Calculated properties

DFT-r2SCAN predicts that CsCl-type ScIr has a G of 79 GPa and a modulus of elasticity in tension of 206 GPa.

r2SCAN+rVV10 predicts that triclinic MnZn5In11AlSn6Sb24 (P1, #1) has a G of 24 GPa and a modulus of elasticity in tension of 62 GPa.

r2SCAN+U+rVV10 predicts that monoclinic LiNi4CrO6 (C2/m, #12) has a G of 109 GPa and a modulus of elasticity in tension of 277 GPa.

DFT-r2SCAN gives hexagonal YHf3N4 (P6_3/mmc, #194) a G of 163 GPa and a modulus of elasticity in tension of 400 GPa.

DFT-r2SCAN predicts that orthorhombic AcTh2P3 (Immm, #71) has a G of 55 GPa and a modulus of elasticity in tension of 139 GPa.

DFT-r2SCAN gives orthorhombic Ba7Ge2S6 (Imm2, #44) a G of 19 GPa and a modulus of elasticity in tension of 48 GPa.

r2SCAN+rVV10 predicts that InSe (Pnnm) has a G of 20 GPa and a modulus of elasticity in tension of 50 GPa.

DFT-r2SCAN gives orthorhombic AgHgVO4 (Pnma, #62) a G of 15 GPa and a modulus of elasticity in tension of 41 GPa.

r2SCAN+rVV10 gives MgCdSiS4 (I-4) a G of 21 GPa and a modulus of elasticity in tension of 55 GPa.

DFT-r2SCAN gives Li6Zn3N4 (P3m1) a G of 65 GPa and a modulus of elasticity in tension of 160 GPa.

DFT-r2SCAN predicts that tetragonal Ba3Ta4O12 (P4/mmm, #123) has a G of 100 GPa and a modulus of elasticity in tension of 258 GPa.

DFT-r2SCAN gives orthorhombic BaZnS2 (Pnma, #62) a G of 27 GPa and a modulus of elasticity in tension of 70 GPa.

r2SCAN+U predicts that tetragonal CoMnO2 (I-42d, #122) has a G of 31 GPa and a modulus of elasticity in tension of 86 GPa.

r2SCAN+rVV10 gives tetragonal Be2GeSiP4 (I-4, #82) a G of 74 GPa and a modulus of elasticity in tension of 176 GPa.

r2SCAN+rVV10 gives CdSnS2 (R-3m) a G of 29 GPa and a modulus of elasticity in tension of 77 GPa.

r2SCAN+rVV10 gives trigonal Li2Mo6Se3S3 (P-3, #147) a G of 19 GPa and a modulus of elasticity in tension of 49 GPa.

DFT-r2SCAN gives orthorhombic manganese monoboride (Cmcm, #63) a G of 197 GPa and a modulus of elasticity in tension of 469 GPa.

DFT-r2SCAN predicts that tetragonal Li2CuGeS4 (I-42m, #121) has a G of 13 GPa and a modulus of elasticity in tension of 36 GPa.

DFT-r2SCAN gives Sc3Ti3C4 (Cm) a G of 106 GPa and a modulus of elasticity in tension of 255 GPa.

DFT-r2SCAN predicts that ScHf3C4 (Pm-3m) has a G of 161 GPa and a modulus of elasticity in tension of 389 GPa.

r2SCAN+rVV10 gives CdCoS2 (I-42d) a G of 24 GPa and a modulus of elasticity in tension of 64 GPa.

DFT-r2SCAN predicts that tetragonal Mn2Fe3NiSi2 (P4_2/nnm, #134) has a G of 111 GPa and a modulus of elasticity in tension of 281 GPa.

DFT-r2SCAN predicts that orthorhombic VSeS (Imma, #74) has a G of 26 GPa and a modulus of elasticity in tension of 68 GPa.

r2SCAN+rVV10 gives CsAuTlIn3 (Cmcm) a G of 15 GPa and a modulus of elasticity in tension of 39 GPa.

r2SCAN+rVV10 predicts that Rb3Ga6Ge7As4 (F-43m) has a G of 37 GPa and a modulus of elasticity in tension of 89 GPa.

DFT-r2SCAN predicts that hexagonal Ba4PdPt3Si4 (P-6m2, #187) has a G of 17 GPa and a modulus of elasticity in tension of 47 GPa.

DFT-r2SCAN gives rhombohedral Li3Ta6W2Ir8Al5Sn3 (R3m, #160) a G of 95 GPa and a modulus of elasticity in tension of 247 GPa.

r2SCAN+rVV10 predicts that monoclinic La10C2O3N5 (C2/m, #12) has a G of 66 GPa and a modulus of elasticity in tension of 168 GPa.

DFT-r2SCAN predicts that tetragonal Fe5GeB2 (I4/mcm, #140) has a G of 113 GPa and a modulus of elasticity in tension of 285 GPa.

r2SCAN+rVV10 gives La2BiO2 (Cmcm) a G of 35 GPa and a modulus of elasticity in tension of 90 GPa.

DFT-r2SCAN gives tetragonal CsSrRu2Rh2Ge2As2 (P-4m2, #115) a G of 41 GPa and a modulus of elasticity in tension of 101 GPa.

DFT-r2SCAN predicts that tetragonal Nb10ZnAl4 (I4/m, #87) has a G of 62 GPa and a modulus of elasticity in tension of 164 GPa.